1. LaRh₂As₂ (P4/nmm, tetragonal), no spin: DFT-r2SCAN rigidity modulus 50 GPa, Young's modulus E 135 GPa
2. Zr₃N₃SF (Cmcm, orthorhombic): DFT-r2SCAN formation energy per atom -2.18 eV per atom
3. TlTaO3 (Fd-3m): DFT-HSE06 computed smallest direct gap 1.99 eV
4. Sr3CrOsO7 (I4mm): DFT-r2SCAN mean atomic volume 12.9 Å³ per atom
5. Cu₂GeO₄ (P4/nmm, tetragonal): DFT-r2SCAN formation energy per atom -1.13 eV per atom
6. Li5InTe4 (I-4): HSEsol computed band gap 2.60 eV
7. Cs₃SbS₂F₄ (P-1, triclinic): r2SCAN+rVV10 net magnetization 0.00 μB per atom
8. CaFe₂Cl₆ (C2/m, monoclinic): r2SCAN+U+rVV10 computed band gap 2.83 eV